Compound & System & Method & Length of the new C-Ca bond in the product [Å] \\
\hline
CaF2(111) surface & ligand transfer F* + AlCl(CH3)2 → CH3* + AlFCl(CH3), which hands CH3 to a top Ca atom (originally bonded to 7 F), 1.52 nm² cell & r2SCAN+rVV10 & 2.71 \\